Calculations on the reaction C6H9* + H2 → BuCCH + H* at a full inhibitor layer of 1-hexyne (bound by BuCCH → C6H9* + ½ H2; 5.4 per nm²) on clean W(110) surface (cell footprint 1.48 nm², gas pressure set to 10 Pa) with transition-state theory on r2SCAN+rVV10 (remark: this method missed its lab check on layers' densities and losses; a barrierless path may exist; a higher saddle may lie on the way; a lower path may exist; the loss may only thin the layer; the saddle may be that of another motion) yield a log10 of net reaction events per site per second at 150 °C, disregarding competing reactions of -29.1, a log10 of net reaction events per site per second at 250 °C, disregarding competing reactions of -19.6, a log10 of net reaction events per site per second at 350 °C, disregarding competing reactions of -13.7 and a log10 of net reaction events per site per second at 450 °C, disregarding competing reactions of -10.4.
Calculations on the reaction C4H11O3Si* + H2O → Si(nBu)(OH)3 + OH* at a full inhibitor layer of butyltrihydroxysilane (bound by Si(nBu)(OH)3 + OH* → SiC4H11O3* + H2O; 4.2 per nm²) on a-HfO$_{2}$ with a surface OH coverage of 6.7 per nm² (surface cell area 1.19 nm²) with ωB97M-V//r2SCAN+rVV10 (remark: r2SCAN+rVV10 missed its lab check on layers' densities and losses; a higher saddle may lie on the way; a lower path may exist; one patch of a glass that a learned potential made; the reference surface relaxed to a lower form) yield an activation barrier from the adsorbed state of 1.16 eV and a transition-state energy referenced to the reactants at infinite separation of 0.31 eV.
With transition-state theory on optB88-vdW//r2SCAN+rVV10, we obtain for the reaction HfCl4 → HfCl3* + Cl* at a full inhibitor layer of 1,3-diisopropylimidazol-2-ylidene (bound by IiPr → C9H15N2* + ½ H2; 1.9 per nm²), less one molecule per cell, on clean Ru(0001) surface (cell footprint 1.57 nm², gas pressure set to 10 Pa) (remark: not checked against measurements; with estimated vibrations) an Arrhenius parameter E$_{a}$ for the rate constant from the adsorbed state at 250 °C of 0.14 eV, a log10 of the surface reaction rate constant relative to the adsorbed state, k in s⁻¹, T = 250 °C of 11.8, a log10 of the backward rate constant (s⁻¹) at 250 °C of 12.1 and a log10(r$_{fwd}$ / s⁻¹) per site at 250 °C, reverse reaction neglected of 4.1.
With transition-state theory on optB88-vdW//r2SCAN+rVV10, we obtain for the reaction HfCl4 → HfCl3* + Cl* on a-Al$_{2}$O$_{3}$ (F coverage: 7.2 nm⁻²) (cell footprint 1.11 nm², gas pressure set to 10 Pa) (remark: r2SCAN+rVV10 missed its lab check on sticking probabilities; an unconfirmed saddle; one patch of a glass that a learned potential made; the slab has a lower form; with estimated vibrations) a log10 of the backward rate constant (s⁻¹) at 250 °C of 8.9.
Calculations on the reaction MoF6 → MoF5* + F* at a full inhibitor layer of acetic acid (bound by AcOH → C2H3O* + O* + ½ H2; 3.9 per nm²) on clean Mo(110) surface (surface cell area 1.54 nm²) with rev-vdW-DF2//r2SCAN+rVV10 (remark: not checked against measurements; other bonds change too) yield a ΔE$_{r}$ for forming the adsorbed products from the non-interacting reactants of -1.47 eV.
Calculations on the reaction O-[C10H23Si]* + HfCp(NMe2)3 → O-Hf(C5H5)(NMe2)2* + [C10H23Si]NMe2 (HfCp(NMe2)3 = (cyclopentadienyl)tris(dimethylamido)hafnium) at a full inhibitor layer of (dimethylamino)dimethyl(octyl)silane (bound by SiMe2(nOct)(NMe2) + H* → SiC10H23* + C2H7N; 2.8 per nm²), less one molecule per cell, on a-SiO$_{2}$ with a surface OH coverage of 4.1 per nm² (cell footprint 1.45 nm², gas pressure set to 10 Pa) with transition-state theory on optB88-vdW//r2SCAN+rVV10 (remark: not checked against measurements; one patch of a glass that a learned potential made; the reference layer relaxed to a lower form; the slab has a lower form; with estimated vibrations) yield a log10 of net reaction events per site per second at 150 °C, disregarding competing reactions of -27.7, a log10 of net reaction events per site per second at 250 °C, disregarding competing reactions of -23.5 and a log10 of net reaction events per site per second at 350 °C, disregarding competing reactions of -20.7.
With r2SCAN+rVV10, we obtain for the reaction Cu(dmap)2 → Cu(dmap)* + dmap* (Cu(dmap)2 = bis(1-dimethylamino-2-propoxo)copper) on clean Cu(111) surface (surface cell area 1.48 nm²) (remark: this method missed its lab check on barriers; a higher saddle may lie on the way) a transition-state energy referenced to the reactants at infinite separation of -2.18 eV.
Calculations on the reaction O-H* + Ru(EtCp)2 → O-Ru(EtCp)* + EtCpH (Ru(EtCp)2 = bis(ethylcyclopentadienyl)ruthenium) at a full inhibitor layer of (dimethylamino)trimethylsilane (bound by SiMe3(NMe2) + H* → SiC3H9* + C2H7N; 2.8 per nm²), less one molecule per cell, on hydroxylated wurtzite ZnO(0001), with 5.6 bridging OH per nm² (1.44 nm² cell, gas at 10 Pa) with transition-state theory on HSE06-D3(BJ)//r2SCAN+rVV10 (remark: not checked against measurements; an unconfirmed saddle; the polar slab has an unscreened field; the separated products may be too high; with estimated vibrations) yield a log10 of net reaction events per site per second at 150 °C, disregarding competing reactions of -20.5, a log10 of net reaction events per site per second at 250 °C, disregarding competing reactions of -16.9 and a log10 of net reaction events per site per second at 350 °C, disregarding competing reactions of -14.4.
With transition-state theory on rev-vdW-DF2//r2SCAN+rVV10, we obtain for the reaction O-[C3H9Si]* + HfCl4 → O-HfCl3* + [C3H9Si]Cl at a full inhibitor layer of (dimethylamino)trimethylsilane (bound by SiMe3(NMe2) + H* → SiC3H9* + C2H7N; 2.8 per nm²), less one molecule per cell, on wurtzite-type CoO(0001) surface with a bridging OH coverage of 5.7 nm⁻² (model of the native oxide of Co) (cell footprint 1.40 nm², gas pressure set to 10 Pa) (remark: not checked against measurements; a higher saddle may lie on the way; from a constrained structure, not a true saddle; this method nearly closes the oxide's gap; with estimated vibrations) a log10 of the surface reaction rate constant relative to the adsorbed state, k in s⁻¹, T = 250 °C of -7.7.
Calculations on the reaction [C5H7N2]* + Ru(tmm)(CO)3 → [C5H7N2]Ru(tmm)(CO)2* + CO (Ru(tmm)(CO)3 = tricarbonyl(trimethylenemethane)ruthenium) at a full inhibitor layer of 1,3-dimethylimidazol-2-ylidene (bound by IMe → C5H7N2* + ½ H2; 3.4 per nm²), less one molecule per cell, on TiN (100), bare (surface cell area 1.78 nm²) with rev-vdW-DF2//r2SCAN+rVV10 (remark: not checked against measurements; from a constrained structure, not a true saddle) yield a transition-state energy referenced to the reactants at infinite separation of 3.17 eV and an activation barrier from the adsorbed state of 3.71 eV.
With transition-state theory on HSE06-D3(BJ)//r2SCAN+rVV10, we obtain for the reaction Mo(NtBu)2(NMe2)* + H2 → MoH(NtBu)2* + HNMe2 on amorphous Ta$_{2}$O$_{5}$ slab with a surface OH density of 4.7 nm⁻² after a single ligand exchange between (NtBu)2(NMe2)2Mo and O-H* giving O-Mo(NtBu)2(NMe2)* and Me2NH (cell footprint 1.27 nm², gas pressure set to 10 Pa) (remark: not checked against measurements; one patch of a glass that a learned potential made; the reference surface relaxed to a lower form; the slab has a lower form) an Arrhenius parameter E$_{a}$ for the rate constant from the adsorbed state at 250 °C of 1.07 eV, a log10 of the surface reaction rate constant relative to the adsorbed state, k in s⁻¹, T = 250 °C of -0.2, a log10 of the backward rate constant (s⁻¹) at 250 °C of -0.1, an E$_{a}$ for desorption of the gaseous product (Arrhenius, 250 °C) of 1.15 eV, a log10 k$_{des}$ (k$_{des}$ in s⁻¹) for the gaseous product at 250 °C of 6.4 and a log10 of the reaction probability at 250 °C of -13.1.
With transition-state theory on rev-vdW-DF2//r2SCAN+rVV10, we obtain for the reaction MoO2Cl2 → MoO2Cl2* (between the inhibitors) at a full inhibitor layer of butanethiol (bound by BuSH → C4H9S* + ½ H2; 6.5 per nm²), less one molecule per cell, on bare NiAl(110) (0.92 nm² cell, gas at 10 Pa) (remark: not checked against measurements; from a constrained structure, not a true saddle; the adsorbed precursor is ionized, so this holds only at about one per cell; the reference layer relaxed to a lower form; the top may be a constrained point on the way into the layer; with estimated vibrations) a log10 of the surface reaction rate constant relative to the adsorbed state, k in s⁻¹, T = 400 °C of 4.7.